DFT results

compound, symmetry, system, theory, remark, result
Hf6MoAl, "I4/mmm, no. 139", -, N12, doubtful: it includes the strain energy of another functional's geometry, ΔHf -0.12 eV atom⁻¹
CoSn2, "I4/mcm, no. 140", "chromium on the cobalt site (CrCo), 1 of 8 replaced", LDA, "doubtful: the run may have ended in a false, metastable or unconverged electronic or spin state", electronic density of states near the Fermi level (within about 0.4 eV) 0.730 states/eV per atom; total magnetization of the cell 0.000 μB; largest atomic spin magnetic moment 0.000 μB
RbAuSeS2, C2/c, "(110) surface, 10.9 Å film", PBEsol, -, E_vac − E_CBM 3.63 eV
Ti4MoSi3, "Cmmm, no. 65", "neutral silicon on the molybdenum site (SiMo), 32-atom simulation cell", HSE06, -, electronic density of states near the Fermi level (within about 0.4 eV) 0.527 states/eV per atom
Ba6PdN, "C2/m, no. 12", "neutral barium-site vacancy (VBa) (14-fold site), 32-atom simulation cell", WC, -, electronic density of states near the Fermi level (within about 0.4 eV) 0.811 states/eV per atom
NaOsOCl4, "C2/m, no. 12", "two-dimensional crystal, 2-layer stack", v2-sregTM, doubtful, electronic density of states near the Fermi level (within about 0.2 eV) 0.604 states/eV per atom; spin polarisation near the Fermi level -33.80 %; largest atomic spin magnetic moment 0.312 μB
WTiC2, "P31m, no. 157", "tantalum on the titanium site (TaTi) (3-fold site), 1 of 9 replaced", LDA, doubtful: it includes the strain energy of another functional's geometry, substitution energy E_sub 0.01 eV
Hf2Se, "P63/mmc, no. 194", "(10-10)-oriented surface, slab thickness = 11.8 Å", HSE06, -, theoretical energy band gap 0.00 eV